Simulation summary

Q: What does r²SCAN give for SrAu2Al2 [P4/nmm]?
A: The rms vibrational amplitude of strontium in the c direction at 298 K is 0.099 Å, the rms vibrational amplitude of strontium in a direction perpendicular to c at 298 K is 0.097 Å, the rms vibrational amplitude of gold in the c direction at 298 K is 0.107 Å, the rms vibrational amplitude of gold in a direction perpendicular to c at 298 K is 0.107 Å, the rms vibrational amplitude of aluminum in the c direction at 298 K is 0.107 Å and the rms vibrational amplitude of aluminum in a direction perpendicular to c at 298 K is 0.106 Å.

Task: estimate the r²SCAN result for Zn3Sn2O7 [Cmc21].
Answer: rms displacement of Zn along the a axis at 298 K 0.086 Å, Zn rms displacement from equilibrium along b, ⟨u_b²⟩^(1/2), at 298 K 0.080 Å, rms vibrational amplitude of zinc in the c direction at 298 K 0.080 Å, rms displacement of Sn along the a axis at 298 K 0.060 Å, Sn rms displacement from equilibrium along b, ⟨u_b²⟩^(1/2), at 298 K 0.057 Å and rms vibrational amplitude of tin in the c direction at 298 K 0.057 Å

Q: What does r2SCAN+U give for La2ScVO6 [P21/c]?
A: The rms displacement of V along the a axis at 298 K is 0.057 Å, the V rms displacement from equilibrium along b, ⟨u_b²⟩^(1/2), at 298 K is 0.058 Å, the rms vibrational amplitude of vanadium in the c direction at 298 K is 0.056 Å, the rms displacement of O along the a axis at 298 K is 0.080 Å, the O rms displacement from equilibrium along b, ⟨u_b²⟩^(1/2), at 298 K is 0.084 Å and the rms vibrational amplitude of oxygen in the c direction at 298 K is 0.082 Å.

Q: What does r2SCAN+U give for Mg2V3O8 [C2/m]?
A: The rms displacement of O along the a axis at 298 K is 0.077 Å, the O rms displacement from equilibrium along b, ⟨u_b²⟩^(1/2), at 298 K is 0.078 Å and the rms vibrational amplitude of oxygen in the c direction at 298 K is 0.076 Å.

Q: What does r2SCAN+rVV10 give for MgCdTe2 [Pmn21]?
A: The rms displacement of Te along the a axis at 298 K is 0.140 Å, the Te rms displacement from equilibrium along b, ⟨u_b²⟩^(1/2), at 298 K is 0.146 Å and the rms vibrational amplitude of tellurium in the c direction at 298 K is 0.139 Å.

Q: What does r²SCAN give for gadolinium thiophosphate [I41/acd]?
A: The rms vibrational amplitude of gadolinium in the c direction at 298 K is 0.092 Å, the rms vibrational amplitude of gadolinium in a direction perpendicular to c at 298 K is 0.102 Å, the rms vibrational amplitude of phosphorus in the c direction at 298 K is 0.086 Å, the rms vibrational amplitude of phosphorus in a direction perpendicular to c at 298 K is 0.097 Å, the rms vibrational amplitude of sulfur in the c direction at 298 K is 0.108 Å and the rms vibrational amplitude of sulfur in a direction perpendicular to c at 298 K is 0.114 Å.

Q: What does r2SCAN+U give for Ca2MnGeO6 [P21/c]?
A: The rms displacement of Ge along the a axis at 298 K is 0.053 Å, the Ge rms displacement from equilibrium along b, ⟨u_b²⟩^(1/2), at 298 K is 0.052 Å, the rms vibrational amplitude of germanium in the c direction at 298 K is 0.053 Å, the rms displacement of O along the a axis at 298 K is 0.072 Å, the O rms displacement from equilibrium along b, ⟨u_b²⟩^(1/2), at 298 K is 0.076 Å and the rms vibrational amplitude of oxygen in the c direction at 298 K is 0.074 Å.

Task: estimate the r2SCAN+rVV10 result for CsKNaSb [P-3m1].
Answer: rms vibrational amplitude of antimony in the c direction at 298 K 0.152 Å and rms vibrational amplitude of antimony in a direction perpendicular to c at 298 K 0.129 Å